Calculated properties

| compound | symmetry | method | remark | energy of formation [eV/atom] | expt. |
|---|---|---|---|---|---|
| K4Na4AsPCl2 | Pm | PBEsol | - | -0.80 | - |
| In2BrI | Amm2 | PET-MAD-S 1.6 (machine-learned potential) | - | -0.75 | - |
| CoIr3C | P4/mmm | PBE | - | 0.48 | - |
| beta-molybdenum diboride | R-3m, #166 | PET-OMat-S (machine-learned potential) | - | -0.44 | MoB2 (phase not stated): formation enthalpy -23 kcal/mol (298 K) |
| HfZr2S6 | P-3m1, #164 | r2SCAN | - | -1.50 | - |
| Pb3STe2 | P-3m1, #164 | PET-MAD-S 1.6 (machine-learned potential) | - | -0.57 | - |
| Hg2PbSn | Cmmm | r2SCAN | doubtful: it includes the strain energy of another functional's geometry | 0.09 | - |
| WGeSi | C2/m | PET-OMAD-S (machine-learned potential) | - | -0.21 | - |
| HfTiSn2S8 | C2/m | optB86b-vdW | doubtful: it includes the strain energy of another functional's geometry | -1.01 | - |
| HfTaTe4 | P2/m, #10 | optB88-vdW | doubtful: it includes the strain energy of another functional's geometry | -0.52 | - |
| cubic zinc monosulfide | - | LDA | doubtful: it includes the strain energy of another functional's geometry | -0.88 | formation enthalpy -202.9 kJ/mol, or -1.051 eV/atom (sphalerite, 298 K) |
| PdTeSe | P3m1, #156 | r2SCAN+rVV10 | doubtful: it includes the strain energy of another functional's geometry | -0.34 | - |
| Ge3Sn2SiN8 | Pm, #6 | AM05 | doubtful: it includes the strain energy of another functional's geometry | -0.05 | - |
| GdCo3Ni2 | Cmmm, #65 | MACE-MPA-0 (machine-learned potential) | not the ground state | -0.15 | - |
| Al2Ni | C2/c, #15 | MACE-MPA-0 (machine-learned potential) | - | -0.37 | - |
| ilmenite-type LiNbO3 | R-3 | PBE | - | -2.60 | LiNbO3 (hexagonal, R3c): formation enthalpy -1365.2 kJ/mol (298 K) |